Calculated properties

Task: estimate the HSE result for the F_{O}-F_{O} associate in α-quartz GeO2 in P3121 (charge -1, spin 1/2, about C1 symmetry, nucleus: F with 1 Ge at 1.83 Å, part of the defect, 1.83 Å from the atom with the most spin) (remark: this charge is never the stable one; in a test radical the isotropic part was over 25% off the all-electron value).
Answer: smallest-magnitude principal value of the ¹⁹F hyperfine tensor 0.58 MHz, intermediate-magnitude principal value of the ¹⁹F hyperfine tensor -63.3 MHz, largest-magnitude principal value of the ¹⁹F hyperfine tensor -80.4 MHz and core-polarization contribution to the isotropic ¹⁹F hyperfine constant -7.21 MHz